crystal; space group; theory; remark; theoretical band gap [eV]
Cs2ReIBr5; I4mm; r2SCAN+rVV10; -; 1.82
Sc7Ir2S2; Imm2; DFT (r2SCAN); -; 0.00
PdZr2Se6; C2/m; hybrid DFT (HSE06); -; 0.00
AuSbSe; C2/c; r2SCAN+rVV10; -; 0.20
Er2CuB4O10; P21/c; r2SCAN+U; 4f levels left out; 2.16
Ce5ZrN6; C2/m; hybrid DFT (HSE06); -; 0.00
Sb3Te2S; P-3m1; hybrid DFT (HSE06); -; 0.00
Ba2CrAmO6; Fm-3m; hybrid DFT (HSE06); -; 1.99
Cs2PdCrS4; Fddd; r2SCAN+rVV10; -; 0.40
Hg2(CN2)Cl2; P21/c; DFT (r2SCAN); -; 2.24
Ag4Zn3; P6/mmm; DFT (r2SCAN); -; 0.00
TlUO3; Pm-3m; hybrid DFT (HSE06); -; 3.58